At the ωB97X-D3(BJ) level, gaseous ZrCpBr3 (name: tribromo(cyclopentadienyl)zirconium) shows a zero-point energy of 2.406 eV.